Relaxed structures from a DFT study of Bi on W's site at the ⟨100⟩ edge dislocation in W (Im-3m)

They can include metastable forms and reference structures, such as a clean host or a free molecule. Learned potentials proposed many of the starting structures, and made any amorphous part.

The defect in the dipole's cell (BiW587), relaxed in PBEsol with the first 382 atoms held:
588
Lattice="33.445 0 0 0.0809 31.2054 2.2307 0 0 8.9226" pbc="T T T"
W 15.821 0.064 2.232
W 12.425 0.322 2.232
W 24.232 1.835 2.231
W 20.968 1.888 2.232
W 27.504 1.912 2.231
W 30.802 2.045 2.232
W 17.658 2.068 2.232
W 0.664 2.185 2.232
W 3.999 2.333 2.232
W 14.274 2.309 2.232
W 7.396 2.539 2.232
W 10.779 2.627 2.232
W 22.636 4.068 2.231
W 25.859 4.076 2.231
W 19.402 4.161 2.232
W 29.096 4.163 2.231
W 16.137 4.323 2.232
W 32.348 4.284 2.231
W 2.171 4.414 2.232
W 12.809 4.541 2.233
W 5.481 4.56 2.232
W 8.957 4.834 2.232
W 21.084 6.326 2.231
W 24.266 6.288 2.231
W 27.449 6.329 2.231
W 17.896 6.437 2.232
W 30.641 6.422 2.231
W 0.392 6.541 2.232
W 14.69 6.59 2.232
W 3.595 6.667 2.232
W 11.393 6.681 2.233
W 6.807 6.814 2.232
W 22.718 8.534 2.231
W 25.854 8.534 2.232
W 19.59 8.608 2.232
W 28.993 8.598 2.231
W 16.487 8.743 2.232
W 32.126 8.707 2.232
W 1.792 8.837 2.232
W 13.454 8.913 2.232
W 4.85 8.987 2.232
W 7.802 9.185 2.233
W 10.563 9.183 2.232
W 21.205 10.814 2.231
W 24.3 10.77 2.231
W 27.401 10.803 2.231
W 18.135 10.932 2.232
W 30.495 10.9 2.231
W 0.12 11.032 2.232
W 15.109 11.109 2.232
W 3.159 11.185 2.232
W 12.132 11.34 2.232
W 6.156 11.366 2.233
W 9.147 11.52 2.232
W 22.769 13.034 2.231
W 25.846 13.027 2.231
W 19.71 13.134 2.232
W 28.918 13.105 2.231
W 31.969 13.237 2.232
W 16.683 13.304 2.232
W 13.679 13.516 2.232
W 21.245 15.331 2.231
W 24.306 15.262 2.231
W 27.367 15.314 2.231
W 30.408 15.446 2.232
W 18.22 15.505 2.232
W 15.21 15.702 2.232
W 22.773 17.513 2.232
W 25.827 17.508 2.231
W 28.854 17.647 2.232
W 19.751 17.691 2.232
W 16.747 17.902 2.232
W 24.283 19.686 2.232
W 27.274 19.84 2.231
W 21.297 19.866 2.232
W 18.321 20.097 2.232
W 22.867 22.024 2.232
W 25.628 22.022 2.231
W 19.975 22.294 2.232
W 16.943 22.464 2.232
W 26.622 24.393 2.232
W 22.036 24.525 2.231
W 18.74 24.617 2.232
W 24.471 26.372 2.232
W 27.949 26.646 2.232
W 20.621 26.665 2.232
W 17.293 26.883 2.232
W 22.651 28.58 2.232
W 26.033 28.667 2.232
W 19.156 28.898 2.232
W 29.43 28.874 2.232
W 15.771 29.138 2.232
W 24.314 30.817 2.231
W 21.004 30.885 2.232
W 27.634 30.936 2.232
W 17.608 31.142 2.232
W 30.98 31.095 2.232
W 14.101 0.205 4.463
W 22.601 1.844 4.462
W 25.863 1.861 4.462
W 19.317 1.969 4.462
W 29.15 1.976 4.462
W 32.454 2.115 4.462
W 15.971 2.182 4.463
W 2.324 2.257 4.463
W 5.684 2.424 4.463
W 12.457 2.529 4.462
W 9.075 2.605 4.463
W 21.022 4.102 4.462
W 24.245 4.059 4.462
W 27.475 4.113 4.462
W 17.77 4.238 4.462
W 30.719 4.221 4.462
W 0.532 4.348 4.462
W 14.488 4.428 4.463
W 3.808 4.481 4.462
W 7.179 4.674 4.463
W 10.594 4.912 4.462
W 22.674 6.297 4.462
W 25.855 6.3 4.462
W 19.489 6.374 4.462
W 29.042 6.37 4.462
W 16.29 6.512 4.463
W 32.237 6.48 4.462
W 1.988 6.603 4.462
W 5.187 6.731 4.463
W 13.061 6.655 4.463
W 8.479 6.904 4.462
W 24.284 8.525 4.462
W 21.151 8.563 4.462
W 27.423 8.559 4.462
W 30.56 8.65 4.462
W 18.032 8.67 4.462
W 0.24 8.77 4.463
W 14.951 8.826 4.463
W 3.329 8.908 4.463
W 11.968 9.009 4.462
W 6.335 9.067 4.464
W 9.197 9.36 4.463
W 22.75 10.782 4.462
W 25.85 10.777 4.462
W 28.95 10.845 4.462
W 19.666 10.865 4.462
W 16.614 11.014 4.463
W 32.033 10.962 4.462
W 1.644 11.107 4.463
W 13.614 11.212 4.463
W 4.661 11.273 4.463
W 7.637 11.475 4.463
W 10.658 11.481 4.463
W 24.307 13.019 4.462
W 21.236 13.073 4.462
W 27.384 13.057 4.462
W 18.192 13.211 4.462
W 30.446 13.166 4.462
W 0.043 13.313 4.463
W 15.179 13.408 4.463
W 12.176 13.619 4.463
W 22.773 15.28 4.462
W 25.84 15.273 4.462
W 19.729 15.409 4.462
W 28.889 15.375 4.462
W 16.715 15.603 4.463
W 24.299 17.484 4.462
W 21.254 17.587 4.462
W 27.344 17.567 4.462
W 18.251 17.799 4.463
W 22.772 19.725 4.462
W 25.793 19.731 4.462
W 28.769 19.934 4.463
W 19.815 19.994 4.463
W 16.815 20.193 4.462
W 24.233 21.846 4.462
W 27.095 22.14 4.462
W 21.462 22.197 4.463
W 18.479 22.38 4.463
W 24.951 24.303 4.463
W 28.242 24.476 4.462
W 20.368 24.551 4.462
W 17.139 24.695 4.463
W 22.834 26.295 4.463
W 26.25 26.533 4.463
W 18.942 26.778 4.462
W 24.354 28.601 4.462
W 20.972 28.678 4.463
W 27.746 28.783 4.462
W 17.459 29.025 4.463
W 22.663 30.819 4.462
W 25.969 30.86 4.463
W 19.329 31.001 4.462
W 29.31 31.017 4.463
W 15.821 0.064 6.694
W 12.425 0.322 6.694
W 24.232 1.835 6.693
W 20.968 1.888 6.693
W 27.504 1.912 6.693
W 30.802 2.045 6.693
W 17.658 2.068 6.693
W 0.664 2.185 6.693
W 3.999 2.333 6.693
W 14.274 2.309 6.694
W 7.396 2.539 6.694
W 10.779 2.627 6.694
W 22.636 4.068 6.693
W 25.859 4.076 6.693
W 19.402 4.161 6.693
W 29.096 4.163 6.693
W 16.137 4.323 6.693
W 32.348 4.284 6.693
W 2.171 4.414 6.693
W 12.809 4.541 6.694
W 5.481 4.56 6.694
W 8.957 4.834 6.694
W 21.084 6.326 6.693
W 24.266 6.288 6.693
W 27.449 6.329 6.693
W 17.896 6.437 6.693
W 30.641 6.422 6.693
W 0.392 6.541 6.693
W 14.69 6.59 6.693
W 3.595 6.667 6.693
W 11.393 6.681 6.694
W 6.807 6.814 6.693
W 22.718 8.534 6.693
W 25.854 8.534 6.693
W 19.59 8.608 6.693
W 28.993 8.598 6.693
W 16.487 8.743 6.693
W 32.126 8.707 6.693
W 1.792 8.837 6.693
W 13.454 8.913 6.693
W 4.85 8.987 6.694
W 7.802 9.185 6.694
W 10.563 9.183 6.694
W 21.205 10.814 6.693
W 24.3 10.77 6.692
W 27.401 10.803 6.693
W 18.135 10.932 6.693
W 30.495 10.9 6.693
W 0.12 11.032 6.693
W 15.109 11.109 6.693
W 3.159 11.185 6.693
W 12.132 11.34 6.693
W 6.156 11.366 6.694
W 9.147 11.52 6.694
W 22.769 13.034 6.693
W 25.846 13.027 6.693
W 19.71 13.134 6.693
W 28.918 13.105 6.693
W 31.969 13.237 6.693
W 16.683 13.304 6.693
W 13.679 13.516 6.694
W 21.245 15.331 6.693
W 24.306 15.262 6.693
W 27.367 15.314 6.692
W 30.408 15.446 6.693
W 18.22 15.505 6.693
W 15.21 15.702 6.693
W 22.773 17.513 6.693
W 25.827 17.508 6.693
W 28.854 17.647 6.693
W 19.751 17.691 6.693
W 16.747 17.902 6.693
W 24.283 19.686 6.693
W 27.274 19.84 6.693
W 21.297 19.866 6.693
W 18.321 20.097 6.693
W 22.867 22.024 6.693
W 25.628 22.022 6.692
W 19.975 22.294 6.693
W 16.943 22.464 6.693
W 26.622 24.393 6.693
W 22.036 24.525 6.692
W 18.74 24.617 6.693
W 24.471 26.372 6.693
W 27.949 26.646 6.693
W 20.621 26.665 6.693
W 17.293 26.883 6.693
W 22.651 28.58 6.693
W 26.033 28.667 6.693
W 19.156 28.898 6.693
W 29.43 28.874 6.694
W 15.771 29.138 6.694
W 24.314 30.817 6.693
W 21.004 30.885 6.693
W 27.634 30.936 6.693
W 17.608 31.142 6.693
W 30.98 31.095 6.693
W 14.101 0.205 8.925
W 22.601 1.844 8.924
W 25.863 1.861 8.924
W 19.317 1.969 8.924
W 29.15 1.976 8.924
W 32.454 2.115 8.924
W 15.971 2.182 8.924
W 2.324 2.257 8.924
W 5.684 2.424 8.925
W 12.457 2.529 8.924
W 9.075 2.605 8.925
W 21.022 4.102 8.924
W 24.245 4.059 8.924
W 27.475 4.113 8.924
W 17.77 4.238 8.924
W 30.719 4.221 8.924
W 0.532 4.348 8.924
W 14.488 4.428 8.925
W 3.808 4.481 8.924
W 7.179 4.674 8.924
W 10.594 4.912 8.924
W 22.674 6.297 8.924
W 25.855 6.3 8.924
W 19.489 6.374 8.924
W 29.042 6.37 8.923
W 16.29 6.512 8.924
W 32.237 6.48 8.924
W 1.988 6.603 8.924
W 5.187 6.731 8.925
W 13.061 6.655 8.925
W 8.479 6.904 8.924
W 24.284 8.525 8.924
W 21.151 8.563 8.924
W 27.423 8.559 8.924
W 30.56 8.65 8.924
W 18.032 8.67 8.924
W 0.24 8.77 8.924
W 14.951 8.826 8.924
W 3.329 8.908 8.924
W 11.968 9.009 8.924
W 6.335 9.067 8.925
W 9.196 9.36 8.925
W 22.75 10.782 8.924
W 25.85 10.777 8.924
W 28.95 10.845 8.924
W 19.666 10.865 8.924
W 16.614 11.014 8.925
W 32.033 10.962 8.924
W 1.644 11.107 8.925
W 13.614 11.212 8.924
W 4.661 11.273 8.925
W 7.637 11.475 8.925
W 10.658 11.481 8.925
W 24.307 13.019 8.924
W 21.236 13.073 8.924
W 27.384 13.057 8.924
W 18.192 13.211 8.924
W 30.446 13.166 8.924
W 0.043 13.313 8.925
W 15.179 13.408 8.924
W 12.176 13.619 8.925
W 22.773 15.28 8.924
W 25.84 15.273 8.924
W 19.729 15.409 8.924
W 28.889 15.375 8.924
W 16.715 15.603 8.924
W 24.299 17.484 8.923
W 21.254 17.587 8.923
W 27.344 17.567 8.923
W 18.251 17.799 8.923
W 22.772 19.725 8.923
W 25.793 19.731 8.923
W 28.769 19.934 8.923
W 19.815 19.994 8.923
W 16.815 20.193 8.923
W 24.233 21.846 8.923
W 27.095 22.14 8.923
W 21.462 22.197 8.924
W 18.479 22.38 8.923
W 24.951 24.303 8.924
W 28.242 24.476 8.923
W 20.368 24.551 8.923
W 17.139 24.695 8.923
W 22.834 26.295 8.924
W 26.25 26.533 8.923
W 18.942 26.778 8.923
W 24.354 28.601 8.923
W 20.972 28.678 8.924
W 27.746 28.783 8.923
W 17.459 29.025 8.923
W 22.663 30.819 8.923
W 25.969 30.86 8.923
W 19.329 31.001 8.923
W 29.31 31.017 8.923
W 2.447 0.116 2.232
W 5.795 0.273 2.232
W 9.117 0.393 2.233
W 1.557 13.39 2.232
W 4.576 13.557 2.233
W 7.604 13.695 2.233
W 10.658 13.69 2.232
W 33.435 15.601 2.232
W 3.019 15.758 2.235
W 6.063 15.887 2.231
W 9.127 15.941 2.235
W 12.186 15.873 2.232
W 31.87 17.812 2.232
W 1.456 17.966 2.232
W 4.508 18.085 2.226
W 13.721 18.071 2.232
W 7.587 18.164 2.226
W 10.664 18.169 2.232
W 30.268 20.021 2.232
W 33.303 20.172 2.233
W 2.922 20.299 2.225
W 15.296 20.275 2.231
W 6.026 20.385 2.221
W 9.14 20.431 2.226
W 12.23 20.391 2.233
W 28.577 22.22 2.232
W 31.631 22.37 2.233
W 1.283 22.499 2.234
W 4.389 22.606 2.167
W 13.845 22.599 2.232
W 7.622 22.676 2.167
W 10.731 22.673 2.234
W 29.831 24.541 2.232
W 33.03 24.669 2.233
W 2.773 24.792 2.225
W 15.535 24.77 2.231
W 5.982 24.897 2.222
W 9.178 24.928 2.225
W 12.352 24.883 2.233
W 31.255 26.795 2.232
W 1.076 26.928 2.232
W 14.03 27.047 2.232
W 4.329 27.061 2.226
W 7.575 27.149 2.226
W 10.798 27.144 2.232
W 32.761 29.025 2.231
W 2.623 29.166 2.234
W 5.925 29.302 2.23
W 12.465 29.321 2.232
W 9.2 29.375 2.235
W 0.779 0.041 4.464
W 4.117 0.193 4.463
W 7.462 0.349 4.463
W 10.768 0.392 4.464
W 3.067 13.472 4.463
W 6.086 13.637 4.463
W 9.131 13.719 4.463
W 31.92 15.521 4.463
W 1.503 15.676 4.463
W 4.539 15.826 4.463
W 13.703 15.795 4.463
W 7.592 15.928 4.463
W 10.661 15.919 4.463
W 30.361 17.732 4.463
W 33.385 17.89 4.463
W 2.979 18.032 4.463
W 15.238 17.995 4.462
W 6.045 18.13 4.463
W 12.195 18.13 4.463
W 9.128 18.178 4.463
W 31.781 20.1 4.463
W 1.381 20.235 4.463
W 4.44 20.292 4.462
W 13.767 20.341 4.462
W 7.617 20.362 4.463
W 10.693 20.417 4.463
W 30.101 22.299 4.462
W 33.191 22.437 4.463
W 15.397 22.537 4.463
W 2.85 22.555 4.463
W 12.276 22.643 4.463
Bi 6.005 22.661 4.462
W 9.164 22.684 4.462
W 31.436 24.606 4.463
W 1.174 24.734 4.463
W 13.944 24.835 4.462
W 4.33 24.907 4.464
W 10.774 24.918 4.463
W 7.627 24.979 4.463
W 29.62 26.727 4.463
W 32.896 26.864 4.463
W 2.701 26.997 4.463
W 15.661 26.969 4.462
W 5.955 27.114 4.463
W 12.409 27.109 4.463
W 9.191 27.157 4.463
W 31.101 28.952 4.462
W 0.966 29.101 4.463
W 4.277 29.238 4.463
W 14.116 29.239 4.463
W 7.568 29.352 4.463
W 10.835 29.372 4.463
W 32.645 31.172 4.462
W 2.449 0.113 6.693
W 5.795 0.274 6.694
W 9.116 0.39 6.694
W 1.557 13.389 6.694
W 4.576 13.557 6.693
W 7.604 13.695 6.694
W 10.658 13.69 6.695
W 33.435 15.601 6.694
W 3.019 15.758 6.691
W 6.063 15.887 6.696
W 9.127 15.941 6.691
W 12.186 15.873 6.694
W 31.87 17.812 6.693
W 1.456 17.966 6.694
W 4.508 18.085 6.701
W 13.721 18.071 6.693
W 7.586 18.164 6.7
W 10.663 18.169 6.694
W 30.268 20.021 6.694
W 33.303 20.172 6.692
W 2.922 20.298 6.701
W 15.296 20.274 6.693
W 6.027 20.385 6.705
W 9.14 20.431 6.7
W 12.23 20.391 6.692
W 28.576 22.22 6.693
W 31.63 22.37 6.693
W 1.283 22.499 6.692
W 13.845 22.599 6.692
W 10.731 22.673 6.691
W 29.831 24.541 6.694
W 33.03 24.669 6.693
W 2.773 24.792 6.702
W 15.535 24.77 6.693
W 5.981 24.896 6.704
W 9.178 24.928 6.701
W 12.352 24.883 6.693
W 31.255 26.795 6.693
W 1.076 26.928 6.694
W 14.03 27.047 6.693
W 4.329 27.061 6.7
W 7.575 27.149 6.7
W 10.798 27.144 6.694
W 32.761 29.025 6.694
W 2.623 29.166 6.691
W 5.925 29.302 6.696
W 12.465 29.321 6.694
W 9.201 29.375 6.692
W 4.388 22.607 6.759
W 7.621 22.676 6.758
W 0.779 0.04 8.922
W 4.117 0.193 8.924
W 7.462 0.349 8.925
W 10.768 0.392 8.924
W 3.068 13.474 8.924
W 6.086 13.636 8.925
W 9.13 13.722 8.925
W 31.922 15.522 8.924
W 1.505 15.68 8.924
W 4.539 15.826 8.924
W 13.701 15.797 8.924
W 7.59 15.93 8.925
W 10.658 15.924 8.924
W 30.36 17.731 8.924
W 33.383 17.892 8.924
W 2.979 18.034 8.924
W 15.239 17.994 8.924
W 12.197 18.132 8.924
W 6.045 18.154 8.924
W 9.127 18.182 8.924
W 31.782 20.099 8.924
W 1.389 20.242 8.924
W 4.471 20.344 8.924
W 13.766 20.341 8.924
W 7.584 20.413 8.924
W 10.684 20.424 8.924
W 30.099 22.299 8.924
W 33.187 22.437 8.924
W 15.399 22.537 8.924
W 2.855 22.557 8.924
W 6.006 22.647 8.924
W 12.279 22.644 8.924
W 9.157 22.683 8.924
W 31.437 24.605 8.924
W 1.186 24.729 8.924
W 13.944 24.835 8.924
W 4.38 24.854 8.924
W 7.581 24.925 8.925
W 10.762 24.913 8.924
W 29.618 26.727 8.924
W 32.893 26.861 8.924
W 2.705 26.993 8.924
W 15.662 26.97 8.924
W 5.955 27.092 8.924
W 12.412 27.107 8.924
W 9.189 27.156 8.925
W 31.102 28.952 8.924
W 0.971 29.096 8.924
W 4.278 29.237 8.924
W 14.114 29.239 8.924
W 7.568 29.353 8.924
W 10.832 29.368 8.924
W 32.645 31.172 8.924

The defect in the perfect supercell (BiW251), relaxed in PBEsol with the first 46 atoms held:
252
Lattice="22.0824 0 0 11.0412 20.0759 0 0 0 8.9226" pbc="T T T"
W 11.041 2.231 0
W 11.041 6.692 0
W 9.464 8.923 0
W 12.619 8.923 0
W 17.35 11.153 0
W 20.505 11.153 0
W 23.66 11.153 0
W 26.814 11.153 0
W 22.082 13.384 0
W 22.082 17.845 0
W 11.041 0 2.231
W 11.041 4.461 2.231
W 9.464 6.692 2.231
W 12.619 6.692 2.231
W 7.887 8.923 2.231
W 11.041 8.923 2.231
W 14.196 8.923 2.231
W 18.928 11.153 2.231
W 22.082 11.153 2.231
W 25.237 11.153 2.231
W 20.505 13.384 2.231
W 23.66 13.384 2.231
W 22.082 15.615 2.231
W 11.041 2.231 4.461
W 11.041 6.692 4.461
W 9.464 8.923 4.461
W 12.619 8.923 4.461
W 17.35 11.153 4.461
W 20.505 11.153 4.461
W 23.66 11.153 4.461
W 26.814 11.153 4.461
W 22.082 13.384 4.461
W 22.082 17.845 4.461
W 11.041 0 6.692
W 11.041 4.461 6.692
W 9.464 6.692 6.692
W 12.619 6.692 6.692
W 7.887 8.923 6.692
W 11.041 8.923 6.692
W 14.196 8.923 6.692
W 18.928 11.153 6.692
W 22.082 11.153 6.692
W 25.237 11.153 6.692
W 20.505 13.384 6.692
W 23.66 13.384 6.692
W 22.082 15.615 6.692
W 6.308 0 -0.001
W 9.463 0 0
W 12.618 0 0
W 15.774 -0.001 0
W 18.903 0.001 0
W 4.748 2.239 0
W 7.89 2.232 0
W 14.192 2.232 0
W 17.333 2.238 -0.001
W 1.625 2.299 0.001
W 3.162 4.471 0
W 6.311 4.467 0
W 9.465 4.462 0
W 12.618 4.462 0
W 15.772 4.467 0
W 18.921 4.47 0
W 22.082 4.479 0
W 4.737 6.7 0.001
W 7.89 6.694 0
W 14.193 6.695 0
W 17.345 6.701 0
W 20.503 6.697 0
W 23.66 6.697 0
W 6.31 8.922 -0.001
W 15.773 8.923 0
W 18.927 8.926 0
W 22.082 8.924 0
W 25.238 8.925 0
W 7.886 11.151 -0.001
W 11.041 11.152 0
W 14.196 11.15 0
W 9.463 13.379 -0.001
W 15.779 13.375 0
W 18.931 13.381 0
W 25.233 13.381 0
W 17.352 15.609 -0.001
W 20.506 15.614 0
W 23.658 15.614 0
W 12.669 17.774 0
W 15.79 17.838 -0.001
W 18.931 17.844 0
W 25.233 17.844 0
W 4.752 0 2.228
W 7.891 0 2.229
W 14.19 0 2.231
W 17.33 -0.001 2.229
W 3.168 2.239 2.238
W 6.315 2.234 2.23
W 9.465 2.231 2.231
W 12.617 2.232 2.231
W 15.767 2.233 2.229
W 18.914 2.237 2.237
W 22.082 2.249 2.239
W 4.737 4.466 2.232
W 7.889 4.464 2.23
W 14.193 4.463 2.23
W 17.346 4.465 2.231
W 20.501 4.476 2.237
W 23.664 4.478 2.238
W 6.312 6.695 2.231
W 15.771 6.695 2.231
W 18.925 6.694 2.228
W 22.082 6.697 2.233
W 25.24 6.695 2.228
W 17.35 8.926 2.231
W 20.504 8.925 2.23
W 23.66 8.925 2.231
W 26.815 8.927 2.232
W 6.308 11.149 2.23
W 9.463 11.151 2.23
W 12.619 11.152 2.23
W 15.774 11.15 2.232
W 7.883 13.381 2.228
W 11.042 13.379 2.232
W 14.199 13.381 2.228
W 17.353 13.381 2.231
W 26.812 13.381 2.231
W 9.459 15.6 2.236
W 12.622 15.599 2.237
W 15.777 15.61 2.231
W 18.93 15.613 2.23
W 25.234 15.612 2.23
W 28.386 15.61 2.23
W 11.043 17.828 2.238
W 14.209 17.839 2.237
W 17.356 17.842 2.229
W 20.506 17.845 2.231
W 23.658 17.844 2.231
W 26.808 17.842 2.229
W 29.956 17.838 2.237
W 1.625 0.001 2.292
W 20.457 0 2.292
W 0 0 4.461
W 3.167 0.001 4.461
W 6.31 0 4.461
W 9.465 0 4.461
W 12.617 0 4.462
W 15.772 0 4.46
W 18.915 -0.001 4.46
W 1.582 2.248 4.461
W 4.737 2.233 4.461
W 7.89 2.232 4.462
W 14.193 2.232 4.461
W 17.345 2.232 4.461
W 20.499 2.246 4.46
W 3.158 4.468 4.462
W 6.312 4.464 4.462
W 9.465 4.462 4.461
W 12.617 4.462 4.461
W 15.77 4.463 4.461
W 18.924 4.467 4.461
W 22.082 4.458 4.462
W 4.734 6.696 4.461
W 7.888 6.693 4.462
W 14.194 6.693 4.461
W 17.348 6.695 4.461
W 20.504 6.697 4.461
W 23.661 6.697 4.462
W 6.31 8.922 4.461
W 15.773 8.921 4.461
W 18.927 8.924 4.461
W 22.082 8.926 4.461
W 25.237 8.923 4.462
W 7.886 11.152 4.461
W 11.042 11.15 4.461
W 14.196 11.152 4.461
W 9.463 13.379 4.46
W 12.62 13.379 4.461
W 15.775 13.38 4.461
W 18.929 13.383 4.461
W 25.235 13.383 4.461
W 28.389 13.379 4.461
W 11.042 15.617 4.46
W 14.2 15.608 4.46
W 17.354 15.612 4.461
W 20.506 15.614 4.461
W 23.658 15.614 4.461
W 26.811 15.611 4.46
W 29.965 15.608 4.46
W 12.624 17.83 4.461
W 15.778 17.843 4.461
W 18.93 17.844 4.461
W 25.233 17.844 4.461
W 28.386 17.843 4.461
W 31.541 17.828 4.46
W 1.626 0 6.629
W 20.457 -0.001 6.628
W 4.752 0.001 6.692
W 7.892 0 6.691
W 14.19 0 6.693
W 17.33 -0.001 6.694
W 3.168 2.238 6.684
W 6.315 2.233 6.693
W 9.465 2.232 6.692
W 12.617 2.231 6.692
W 15.767 2.233 6.692
W 18.914 2.237 6.685
W 22.081 2.247 6.683
W 4.737 4.466 6.691
W 7.889 4.463 6.693
W 14.193 4.463 6.692
W 17.346 4.465 6.691
W 20.501 4.476 6.685
W 23.664 4.476 6.686
W 6.312 6.695 6.692
W 15.771 6.695 6.691
W 18.925 6.694 6.694
W 22.082 6.697 6.69
W 25.24 6.695 6.694
W 17.35 8.926 6.691
W 20.504 8.924 6.692
W 23.66 8.925 6.692
W 26.815 8.926 6.692
W 6.308 11.149 6.691
W 9.463 11.151 6.692
W 12.62 11.151 6.692
W 15.774 11.15 6.691
W 7.884 13.381 6.694
W 11.041 13.378 6.689
W 14.199 13.381 6.694
W 17.352 13.381 6.691
W 26.812 13.381 6.691
W 9.459 15.598 6.684
W 12.622 15.6 6.684
W 15.778 15.61 6.691
W 18.93 15.612 6.692
W 25.234 15.612 6.692
W 28.387 15.61 6.69
W 11.042 17.827 6.682
W 14.209 17.838 6.684
W 17.356 17.843 6.693
W 20.507 17.844 6.692
W 23.658 17.845 6.692
W 26.808 17.842 6.692
W 29.956 17.837 6.684
Bi 0 0 8.921
W 3.179 -0.002 8.92
W 20.454 2.301 8.922
W 12.62 13.379 8.922
W 28.386 13.375 8.921
W 11.041 15.596 8.921
W 14.202 15.605 8.922
W 26.813 15.609 8.922
W 29.962 15.605 8.922
W 28.375 17.837 8.922
W 31.498 17.776 8.92
